the reaction CHCCHCO* → CCCHCO* + H* on Ru(10-11) | rev-vdW-DF2 (remark: not checked against measurements) | ΔE of reaction with adsorbates at infinite separation 0.17 eV
a-Ta2O5 (4.7 OH/nm²), reaction C2H5O* → C2H4 + O* + H* at a full inhibitor layer of ethanol (bound by EtOH + OH* → C2H5O* + H2O; 4.7 per nm²), 1.27 nm² surface unit cell | transition-state theory on ωB97M-V//r²SCAN+rVV10 (remark: r2SCAN+rVV10 missed its lab check on layers' densities and losses; one patch of a glass that a learned potential made; the loss may only thin the layer; the slab has a lower form) | log10 of the net rate per site in s⁻¹ at 150 °C, ignoring competing reactions -13.4 | log10 of the net rate per site in s⁻¹ at 250 °C, ignoring competing reactions -8.4 | log10 of the net rate per site in s⁻¹ at 350 °C, ignoring competing reactions -5.0 | log10 of the net rate per site in s⁻¹ at 450 °C, ignoring competing reactions -2.5
diamond-cubic Ge (space group Fd-3m), C on Ge's site next to interstitial H, in its lowest form at each charge | DD-r²SCAN | relaxation volume of the defect with charge 0 -10.1 Å3 | rate of change of formation energy with (001) in-plane biaxial tensile strain at charge 0 61 meV/% | strain sensitivity of the defect formation energy under [110] uniaxial tensile stress, signed minimum over orientations (q = 0) -22 meV/% | strain derivative of the defect formation energy for uniaxial stress along [110] (tensile strain positive), charge state 0, maximum over defect orientations 82 meV/%
amorphous indium gallium zinc oxide with an atomic ratio of In:Ga:Zn = 1:1:4, In atom (neighbours O at 2.03, 2.05, 2.08 and 2.10 Å; nearest metal Zn at 3.00 Å; 5.07 Å from the defect) at an O vacancy (charge +1; the missing O was bonded to 3 Zn; nearest metals Zn at 1.9 Å, Zn at 1.9 Å, Zn at 2.5 Å, Zn at 3.0 Å and Zn at 3.0 Å) | r2SCAN meta-GGA (remark: a learned potential made the glass; it may ionize in a larger cell; this form is never the stable one in HSE06) | s-like net spin within the atom's PAW radius 0.008 electrons | atomic p spin population (PAW sphere) 0.001 electrons | d-orbital spin population in the atom's PAW sphere 0.000 electrons
bare Ir(111), O atom (in C4MoO4; bonded to C; O-C 1.14 Å; one of 2 alike) of reacted Mo(CO)6 (split into C4MoO4 (on Ir) and 2 × CO (on Ir)), coverage 0.98 per nm² | PBEsol ΔSCF on r²SCAN+rVV10 geometries (remark: its lab check passed, but had no case like this; other products may be lower) | O 1s core-electron binding energy (CEBE) from EF on a scale anchored to one measured line 532.00 eV
bare W(110) versus amorphous Si3N4 with surface densities of 4.3 nm⁻² NH2 and 4.3 nm⁻² NH, initial uptake of tetrakis(dimethylamido)hafnium after the inhibitor aniline (100 Pa; a full layer wherever it stays), p_precursor = 10 Pa | transition-state theory on optB88-vdW//r²SCAN+rVV10 (no better than guessing on published processes) (remark: r2SCAN+rVV10 missed its lab check on sticking probabilities; first steps on ideal surfaces, not a film's selectivity; one patch of a glass that a learned potential made; the slab has a lower form; this approach missed its lab check on selectivity; uptake on W(110) is rough) | log10 uptake rate on W(110) minus log10 uptake rate on Si3N4 at 150 °C -3.8 | log10 uptake rate on W(110) minus log10 uptake rate on Si3N4 at 250 °C -3.5 | log10 uptake rate on W(110) minus log10 uptake rate on Si3N4 at 350 °C -2.9
gas-phase dissociative ionization e⁻ + Si(allyl)(OMe)3 → Si(allyl)(OMe)2⁺ (rearranged) + OCH3 + 2 e⁻ | PBE0-D3(BJ)//ωB97X-D3(BJ) (remark: not checked against measurements) | Eth (thermochemical, 0 K) 10.90 eV
In-Ga-O in the amorphous phase (In:Ga at. ratio 2:1), Ga atom (bonded to 5 O at 1.92 to 1.97 Å), melt-quench model no. 1, without defects | r2SCAN meta-GGA (remark: such values missed their lab check; a learned potential made the glass) | NQCC C_Q for Ga-71 21.2 MHz | quadrupolar asymmetry 0.32
bare NiAl(110), N atom (bonded to N and C, and to Al of the surface) of intact adsorbed benzotriazole, coverage 1.08 per nm² | r²SCAN ΔSCF on r²SCAN+rVV10 geometries (remark: its lab check passed, but had no case like this) | N 1s core-electron binding energy (CEBE) from EF on a scale anchored to one measured line 399.53 eV
gas-phase ligand-exchange reaction BCl3 + Al(C2H5)3 → BCl2CH2CH3 + Al(C2H5)2Cl | ωB97X-D3(BJ) | change in entropy from reactants to products at 298 K and 1 bar 12.2 J/(mol K) | zero-point vibrational energy contribution to the heat of reaction 5.1 kJ mol⁻¹
initially bare Si0.5Ge0.5(100), with buckled dimers (p(2×2)), after adsorbing 16.3 F per nm², surface unit cell of 1.23 nm² | r²SCAN+rVV10 (remark: a rebuilt layer, which a real surface needn't reach; from a provisional projection; one random arrangement of the alloy) | average F–Si ICOHP of added F bonded to 1 Si -8.68 eV | mean F-Si bond order (ICOBI) for added F bonded to 1 Si 0.69
isolated neutral C–Se atom pair, energies in the center-of-mass system, collision at zero impact parameter, lowest state found | scalar-relativistic ωB97M-V (remark: not checked against measurements) | internuclear separation at closest approach for E = 1000 eV 0.3759 angstrom | internuclear separation at closest approach for E = 3000 eV 0.2298 angstrom